{"formula": "gas-phase dissociation Y(iPr)Cl2 → Y(iPr)Cl + Cl", "xc": "B2GP-PLYP-D3(BJ)//ωB97X-D3(BJ)", "remark": "not checked against measurements", "D_0 [eV]": 5.38}
{"formula": "gas-phase dissociation V(tBu)Cl3 → V(tBu)Cl2 + Cl", "xc": "r2SCAN-D4//ωB97X-D3(BJ)", "remark": "not checked against measurements", "D_0 [eV]": 3.77}
{"formula": "gas-phase dissociation AlMe2(NC4H8) → AlMe(NC4H8) + CH3", "case": "ligand: pyrrolidino", "xc": "B2GP-PLYP-D3(BJ)//ωB97X-D3(BJ)", "remark": "not checked against measurements", "D_0 [eV]": 3.50}
{"formula": "gas-phase dissociation Sc(NMe2)2(OH) → Sc(NMe2)2 + OH", "xc": "r2SCAN-D4//ωB97X-D3(BJ)", "remark": "not checked against measurements", "D_0 [eV]": 5.40}
{"formula": "the gas-phase dissociation Co(acac)(CO) → Co(CO) + acac", "case": "acac: acetylacetonato", "xc": "r2SCAN-D4//ωB97X-D3(BJ)", "remark": "not checked against measurements", "D_0 [eV]": 4.60}
{"formula": "gas-phase dissociation CrCpF → CrF + Cp", "xc": "B2GP-PLYP-D3(BJ)//ωB97X-D3(BJ)", "remark": "not checked against measurements", "D_0 [eV]": 3.29}
{"formula": "the gas-phase dissociation La(OEt)3 → La(OEt)2 + OEt", "xc": "ωB97M-V//ωB97X-D3(BJ)", "remark": "not checked against measurements; a structure keeps a stray imaginary mode", "D_0 [eV]": 4.63}
{"formula": "gas-phase dissociation NbEtF4 → NbEtF3 + F", "xc": "CCSD(T)//ωB97X-D3(BJ)", "remark": "not checked against measurements", "D_0 [eV]": 5.42}
{"formula": "gas-phase dissociation ScCl3(NMe3) → ScCl3 + NMe3", "xc": "PBE0-D3(BJ)//ωB97X-D3(BJ)", "remark": "not checked against measurements", "D_0 [eV]": 1.82}
{"formula": "gas-phase dissociation Ta(vinyl)Cl4 → Ta(vinyl)Cl3 + Cl", "xc": "CCSD(T)//ωB97X-D3(BJ)", "remark": "not checked against measurements", "D_0 [eV]": 3.76}
{"formula": "gas-phase dissociation VO(OEt)3 → V(OEt)3 + O", "xc": "B2GP-PLYP-D3(BJ)//ωB97X-D3(BJ)", "remark": "not checked against measurements", "D_0 [eV]": 7.02}
{"formula": "gas-phase dissociation SbH2(NEt2) → SbH(NEt2) + H", "xc": "ωB97M-V//ωB97X-D3(BJ)", "remark": "not checked against measurements", "D_0 [eV]": 2.62}
{"formula": "gas-phase dissociation AsCl2(OiPr) → AsCl2 + OiPr", "xc": "r2SCAN-D4//ωB97X-D3(BJ)", "remark": "not checked against measurements", "D_0 [eV]": 3.07}
{"formula": "gas-phase dissociation MgCp(NEt2) → MgCp + NEt2", "xc": "PBE0-D3(BJ)//ωB97X-D3(BJ)", "remark": "not checked against measurements", "D_0 [eV]": 2.83}
{"formula": "gas-phase dissociation SbCl3(NMe3) → SbCl3 + NMe3", "xc": "r2SCAN-D4//ωB97X-D3(BJ)", "remark": "not checked against measurements", "D_0 [eV]": 0.63}
{"formula": "gas-phase dissociation CoCp(CO)(OH2) → Co(CO)(OH2) + Cp", "xc": "B2GP-PLYP-D3(BJ)//ωB97X-D3(BJ)", "remark": "not checked against measurements; a ground state's spin is unsure; spin-contaminated; an electronic state is unsure", "D_0 [eV]": 3.09}